DFT results

At the optB88-vdW//rev-vdW-DF2 level, BN* + * → B* + N* on Mo(321), with * a surface site (remark: the same calculation in rev-vdW-DF2 missed its lab check) shows a transition-state energy relative to the adsorbed reactant of 1.57 eV.

According to RPBE//rev-vdW-DF2, the reaction cyclo[C(CHCH2)CCCHCH]* → cyclo[C(CHCH)CCCHCH]* + H* on Ru(10-15) has a transition-state energy relative to the adsorbed reactant of 1.00 eV.